Computed values

- ordered Cd$_{0.75}$Zn$_{0.25}$S$_{0.75}$Te$_{0.25}$ (P3m1): Stillinger-Weber (force field) Hill shear modulus 33.13 GPa, Hill Young's modulus E$_{H}$ 85.80 GPa, elastic constant C$_{11}$ 121.4 GPa, elastic constant C$_{12}$ 49.56 GPa, elastic constant C$_{13}$ 43.12 GPa, elastic constant C$_{33}$ 113.8 GPa
- ordered Al$_{0.5}$In$_{0.5}$N (P4/mmm): HSE06 Hill shear modulus 146.1 GPa, Hill Young's modulus E$_{H}$ 360.7 GPa, energy of mixing ΔE$_{mix}$ (reference states: InN and AlN, both in space group Fm$\bar{3}$m) 308.6 meV atom⁻¹, Poisson's ratio (Voigt–Reuss–Hill average) 0.235, longitudinal sound speed in the polycrystalline material 7.975 km s⁻¹, isotropic aggregate V$_{S}$ 4.696 km s⁻¹
- ordered LaIn$_{0.5}$Ga$_{0.5}$O$_{3}$ (C2/m): SevenNet-l3i5 (machine-learned potential) Hill shear modulus 53.53 GPa, Hill Young's modulus E$_{H}$ 143.1 GPa, highest zone-center phonon frequency of the computed cell 628.3 1/cm, Poisson's ratio (Voigt–Reuss–Hill average) 0.337, longitudinal sound speed in the polycrystalline material 5.590 km s⁻¹, isotropic aggregate V$_{S}$ 2.775 km s⁻¹
- VRuO$_{3}$ (P$\bar{1}$): SevenNet-0 (machine-learned potential) Hill shear modulus 57.05 GPa, Hill Young's modulus E$_{H}$ 156.2 GPa, Poisson's ratio (Voigt–Reuss–Hill average) 0.369, longitudinal sound speed in the polycrystalline material 6.631 km s⁻¹, isotropic aggregate V$_{S}$ 3.020 km s⁻¹, θ$_{D}$^el 461.1 K